## Ba$_2$SrPd$_9$ (R-3m, rhombohedral)
DFT (r2SCAN) results
barium electric field gradient (V$_{zz}$): -0.04 ×10²¹ V/m²
electric field gradient asymmetry η at the barium nucleus: 0.00
absolute value of the nuclear quadrupole coupling constant of barium: 0.229 MHz
highest ν$_{NQR}$(Ba): 0.114 MHz
strontium electric field gradient (V$_{zz}$): 7.56 ×10²¹ V/m²
electric field gradient asymmetry η at the strontium nucleus: 0.00

## CuV$_6$O$_{15}$ (P1, triclinic)
r2SCAN+U results
slope of ln(magnetic moment) vs. ln(volume): -0.62
B: 82.5 GPa